At the GGA-PBE level, TiZrHfN3 (space group #44) shows an atomic volume of 11 Å³/atom. According to LDA, MgP2O6 (space group #12) has an atomic volume of 11 Å³/atom.